DFT results

NbInBa2O6 (P4/mmm, tetragonal) by revPBE (remark: doubtful: the gap is so narrow that the bands may be inverted) -> electron effective mass m* 0.44 m_e
Ni8PtMn3 (P4/mmm, tetragonal), +3.6% (001) biaxial strain, out-of-plane dimension fixed by PET-OMat-S (machine-learned potential) -> energy relative to the unstrained structure 32.11 meV per atom, mean biaxial stress (tension positive) 11.25 GPa